Simulation summary

Calculations on an isolated sheet of ordered In0.5Ga0.5Se (P63mc, hexagonal) (3 monolayers) with PBE+D3(BJ) yield a mean nearest-neighbor separation of 2.570 angstrom, a thickness d from the bottommost to the topmost atom of 21.50 angstrom and an avg. interlayer spacing of 8.191 angstrom.

With DFT-PBE, we obtain for marcasite iron disulphide(001) (film thickness 5.1 Å) (remark: doubtful) a mean nearest-neighbor separation of 2.115 angstrom, a slab thickness between the outermost nuclei of 3.349 angstrom and a shortest interatomic contact of 2.059 angstrom.